Simulation summary

Within rMS-RPBEl, sodium substituting for indium in InN (1 in every 24 substituted) (remark: doubtful: it includes the strain energy of another functional's geometry) is found to have an energy of substitution of 3.04 eV. Phosphorus substituting for sulfur (6-fold site) in ScTl<sub>2</sub>BiS<sub>4</sub> in No. 10 (1 in every 16 substituted) was studied in MACE-MPA-0 (machine-learned potential), where its energy of substitution equals 1.63 eV. Silicon substituting for antimony (site 3 of 4) in Sb<sub>2</sub>S<sub>3</sub> in No. 2 (1 in every 16 substituted) was studied in r2SCAN+rVV10 (remark: doubtful: it includes the strain energy of another functional's geometry), where its energy of substitution equals 0.32 eV. Selenium substituting for chlorine (site 1 of 6) in KTcCl<sub>3</sub> in No. 9 (1 in every 24 substituted) was studied in LDA (remark: doubtful: it includes the strain energy of another functional's geometry), where its energy of substitution equals 1.37 eV. Within PET-OMAD-S (machine-learned potential), rubidium substituting for potassium in K<sub>2</sub>Te<sub>3</sub> in No. 62 (1 in every 24 substituted) (remark: doubtful: it relaxed to a cell whose proportions differ from the given one's by over 8%) is found to have an energy of substitution of 0.00 eV. Within rev-vdW-DF2, antimony substituting for tellurium in 2H-WTe<sub>2</sub> (1 in every 16 substituted) is found to have an energy of substitution of 1.17 eV. Within HSE06, Mg substituting for Sn in chalcopyrite ZnSnAs2 in I-42d (1 in 8) (remark: doubtful: it includes the strain energy of another functional's geometry) is found to have an energy of substitution of 0.92 eV. Within PET-MAD-S 1.6 (machine-learned potential), magnesium substituting for silver in AgGaTe<sub>2</sub> in No. 115 (1 in every 8 substituted) is found to have an energy of substitution of -1.35 eV. Within PET-OMat-S (machine-learned potential), Ir substituting for Ru in TaRuP in Pnma (1 in 8) is found to have an energy of substitution of 0.15 eV. Tin substituting for aluminum (3-fold site) in BaSr<sub>4</sub>InAl<sub>5</sub> in No. 187 (1 in every 20 substituted) was studied in r2SCAN+D3(BJ)-ATM+SOC, where its energy of substitution equals -0.94 eV. Within LDA, zinc substituting for aluminum in NbNi<sub>2</sub>Al in No. 194 (1 in every 8 substituted) (remark: doubtful: it includes the strain energy of another functional's geometry) is found to have an energy of substitution of 0.94 eV. Yttrium substituting for cadmium in chalcopyrite CdGeAs<sub>2</sub> in No. 122 (1 in every 10 substituted) was studied in HSE06 (remark: doubtful: it includes the strain energy of another functional's geometry), where its energy of substitution equals -0.85 eV. Within r²SCAN, Nb substituting for Ti in TiMo3Si2C6 in P3m1 (1 in 4) is found to have an energy of substitution of 0.91 eV. Silicon substituting for aluminum (next to 9 Al and 3 Cr) in Cr<sub>5</sub>Al<sub>8</sub> in No. 160 (1 in every 16 substituted) was studied in PBEsol, where its energy of substitution equals -0.49 eV. Barium substituting for strontium in Sr<sub>2</sub>Pd<sub>3</sub> in No. 15 (1 in every 12 substituted) was studied in SevenNet-l3i5 (machine-learned potential), where its energy of substitution equals 0.16 eV. Iron substituting for gold in NbAu<sub>2</sub> in No. 191 (1 in every 18 substituted) was studied in MACE-MPA-0 (machine-learned potential), where its energy of substitution equals 0.74 eV. Within PET-MAD-S 1.6 (machine-learned potential), La substituting for Y (next to 8 Mg and 6 Y) in SrMg5Y4 in P4/mmm (1 in 16) is found to have an energy of substitution of 0.00 eV. Silicon substituting for aluminum in Y<sub>2</sub>Cu<sub>3</sub>Zn<sub>4</sub>Al in No. 115 (1 in every 4 substituted) was studied in SOGGA11 (remark: doubtful: it includes the strain energy of another functional's geometry), where its energy of substitution equals 0.14 eV. Ga substituting for Si (next to 6 Fe, 1 Mn and 6 Si) in MnFe3Si4 in R3 (1 in 16) was studied in PBEsol, where its energy of substitution equals 1.21 eV. Nitrogen substituting for boron in YRh<sub>4</sub>B<sub>4</sub> in No. 137 (1 in every 16 substituted) was studied in MS-B86bl (remark: doubtful: it includes the strain energy of another functional's geometry), where its energy of substitution equals 1.97 eV. Tungsten substituting for copper in stannite Cu<sub>2</sub>CdSnSe<sub>4</sub> in No. 121 (1 in every 8 substituted) was studied in PBEsol, where its energy of substitution equals 3.08 eV. Within GAM, chlorine substituting for sulfur (next to 1 Li) in Li<sub>2</sub>ThTl<sub>2</sub>S<sub>4</sub> in No. 12 (1 in every 16 substituted) (remark: doubtful: it includes the strain energy of another functional's geometry) is found to have an energy of substitution of 0.26 eV. Bromine substituting for tellurium in La<sub>2</sub>AsTe in No. 160 (1 in every 13 substituted) was studied in PET-MAD-S 1.6 (machine-learned potential), where its energy of substitution equals 0.08 eV. Tungsten substituting for titanium in tausonite (SrTiO<sub>3</sub>) (1 in every 8 substituted) was studied in r2SCAN+rVV10, where its energy of substitution equals 3.97 eV. Hg substituting for Al in Al2C in P63/mmc (1 in 36) was studied in PBEsol, where its energy of substitution equals 2.09 eV. Within optB88-vdW, Br substituting for O in RuO2 in P42/mnm (1 in 16) (remark: doubtful: it includes the strain energy of another functional's geometry) is found to have an energy of substitution of 3.89 eV. Within r2SCAN+SOC, indium substituting for palladium (site 1 of 3) in La<sub>2</sub>Pd<sub>4</sub>Ge<sub>3</sub>Si in No. 115 (1 in every 16 substituted) (remark: doubtful: it includes the strain energy of another functional's geometry) is found to have an energy of substitution of 0.61 eV. Ga substituting for Bi in Bi2O2Te in I4/mmm (1 in 10) was studied in HSE06, where its energy of substitution equals -0.21 eV. Within r2SCAN+D3(BJ), cadmium substituting for indium (site 2 of 2) in In<sub>3</sub>Ga<sub>5</sub>Sb<sub>8</sub> in No. 115 (1 in every 6 substituted) (remark: doubtful) is found to have an energy of substitution of 0.46 eV. Cadmium substituting for bismuth in tetragonal zircon BiVO<sub>4</sub> in No. 141 (1 in every 6 substituted) was studied in r²SCAN, where its energy of substitution equals 2.21 eV. Within LDA, indium substituting for cadmium (site 2 of 2) in Cd<sub>2</sub>ZnSe<sub>3</sub> in No. 156 (1 in every 8 substituted) (remark: doubtful: it includes the strain energy of another functional's geometry) is found to have an energy of substitution of 0.77 eV. Chromium substituting for magnesium (site 1 of 2) in Mg<sub>3</sub>V<sub>2</sub>O<sub>8</sub> in No. 64 (1 in every 6 substituted) was studied in r2SCAN+rVV10, where its energy of substitution equals 2.15 eV.